According to GFN1-xTB (tight binding), CN3Ti4 (R-3m, No. 166) (-4.5% isotropic strain within the (0001) plane) has an E(ε) − E(0) of 54.52 meV per atom and an average in-plane stress (tensile positive) of -22.38 GPa.